Computed values

Within r²SCAN+rVV10+SOC, the (10-10) surface of Sc6RuP2 in P-62m (18.5 Å film) is found to have an E_surf of 1.11 J/m².
Within optB88-vdW, the (100) surface plane of RuCu₅ in C2/m (3.8 Å film) (remark: doubtful: it includes the strain energy of another functional's geometry) is found to have an E_surf of 1.65 J/m².
The (010) surface plane of Ag₂GeS₃ in Cc (12.1 Å film) was studied in r2SCAN meta-GGA, where its E_surf equals 0.36 J/m².
The (10-10) surface of beta-Cr2N in P-31m (12.3 Å film) was studied in HSE06 hybrid DFT (remark: doubtful: it includes the strain energy of another functional's geometry), where its E_surf equals 2.36 J/m².
The (11-20) surface plane of BaPdAg₂ in R-3m (9.3 Å film) was studied in DFT (PBEsol), where its E_surf equals 0.86 J/m².
The (100) surface plane of Cs₂SnCl₂At₂ in I4/mmm (11.1 Å film) was studied in HSE06 hybrid DFT, where its E_surf equals 0.11 J/m².
Within HSE06 hybrid DFT, the (10-10) surface plane of BaPd₂Ga in R-3m (7.6 Å film) (remark: doubtful: it includes the strain energy of another functional's geometry) is found to have an E_surf of 0.94 J/m².
Within DFT-LDA, the (11-20) surface plane of Zr₄GeC₂As in P-6m2 (6.7 Å film) (remark: doubtful: it includes the strain energy of another functional's geometry) is found to have an E_surf of 2.21 J/m².
Within HSE06 hybrid DFT, the (10-10) surface plane of Sn₃BiTe₄ in R-3m (4.0 Å film) (remark: doubtful: it includes the strain energy of another functional's geometry) is found to have an E_surf of 0.24 J/m².
The (11-20) surface plane of InAuCuBi in P3m1 (8.7 Å film) was studied in PET-MAD-S 1.6 (machine-learned potential), where its E_surf equals 0.69 J/m².
Within r2SCAN meta-GGA, the (010) surface plane of TaIr₂ in Cmmm (12.0 Å film) is found to have an E_surf of 3.25 J/m².
Within vdW-DF3-opt2, the (110) surface of Y5PtAu4 in P4/mmm (10.0 Å film) (remark: doubtful: it includes the strain energy of another functional's geometry) is found to have an E_surf of 1.18 J/m².
Within PET-OMat-S (machine-learned potential), the (11-20) surface plane of CoPdNi₂ in R3m (6.4 Å film) is found to have an E_surf of 1.96 J/m².
Within r²SCAN+SOC, the (11-20) surface plane of RuTlF₆ in R-3m (3.9 Å film) (remark: doubtful: it includes the strain energy of another functional's geometry) is found to have an E_surf of 0.11 J/m².
Within DFT (PBEsol), the (110) surface plane of Hf₄RhIn in P4/mmm (9.1 Å film) is found to have an E_surf of 1.87 J/m².
The (110) surface of Rb2PdF3Cl in Amm2 (3.5 Å film) was studied in r2SCAN meta-GGA, where its E_surf equals 0.19 J/m².